At the r2SCAN level, Pd₃Mg (Fmmm) shows a K_0 of 144 GPa. According to r2SCAN, Sr₃PbZr₄Se₁₂ (Pm) (remark: doubtful: the cell and its end members may not have kept one structure) has a ΔH_mix relative to SrZrSe₃ (Pnma) and PbZrSe₃ (Pnma) of 11.22 meV per atom. According to PBEsol, Zr incorporated on the Co sublattice in L21 MnCo₂Al (1/16 substitution) (remark: doubtful: two programs disagree under PBEsol) has an average DOS within approximately ±0.4 eV of the Fermi level of 0.669 states/eV per atom. According to PBEsol, Rb₅CuBiSb (R3m) has a K_0 of 14 GPa.